First-principles data

We ran RPBE at r²SCAN's lattice on the Si–vacancy complex (Si_Zn–V_Zn) in B4 zinc oxide (C1 geometry, q = 0) (remark: further local modes may be missing) and found that its mean distance from Si to 4 O neighbours (for the defect's Si) is 1.664 Å. When Si on La's site next to Y on La's site in hexagonal La2O3 in P-3m1 (charge +1, C1 but nearly Cs symmetry) is calculated with HSE06 at r²SCAN's lattice, the mean distance from Si to 4 O neighbours (for the defect's Si) is 1.654 Å. We ran RPBE at r²SCAN's lattice on the Mg–Si complex (Mg_Ga–Si_Ga) in monoclinic gallium oxide (net charge 0, Ga site (CN = 6) + Ga site (CN = 4), symmetry C1) and found that its mean distance from Si to 4 O neighbours (for the defect's Si) is 1.655 Å. When the Al–Si complex (Al_Zr–Si_Zr) in monoclinic zirconia (C1 geometry, q = -1) is calculated with PBEsol at r²SCAN's lattice, the mean distance from Si to 4 O neighbours (for the defect's Si, 72-site cell, one k-point) is 1.669 Å and the mean distance from Al to 2 O neighbours (for the defect's Al, 72-site cell, one k-point) is 1.899 Å.